DFT results

Task: estimate the DFT-r2SCAN result for F on O's site next to Zr on Si's site in α-quartz SiO2 in P3221 (charge +1, atom: F with 1 Si at 1.59 Å, part of the defect).
Answer: Bader charge of F (ground state) -0.84 e

Q: What does r2SCAN on r2SCAN+rVV10 geometries give for an F atom (bonded to Mo) of intact adsorbed MoF6 on hydroxylated alpha-phase Al₂O₃ (0001) with 15.3 × 10¹⁴ bridging OH groups per cm² (at a coverage of 0.73/nm²) (remark: a bond of the surface opens; less sure, as electrons probably drifted into a level that the hole pulls down; a charge-transfer final state, so the main line may lie higher)?
A: The Bader charge of F (with the core hole, counting its charge) is 0.07 e and the adsorbate's gain of Bader electrons with the core hole (which overstates the charge transfer) is 0.50.

Q: What does r2SCAN on r2SCAN+rVV10 geometries give for a surface F atom (bonded to 2 Hf; 0.3 Å below the adsorbate-free surface's top heavy atom; one of 2 alike) beside intact adsorbed acetylacetone (enol) on HfO₂(1̄11) (monoclinic, fluorinated, F coverage 18.3 nm⁻²) (at a coverage of 0.76/nm²) (remark: the surface is metastable, as it has a lower form; a bond of the surface opens)?
A: The Bader charge of F (ground state) is -0.71 e, the Bader charge of F (with the core hole, counting its charge) is 0.00 e and the range of the initial-state F 1s shifts over the like atoms (highest less lowest) is 0.37 eV.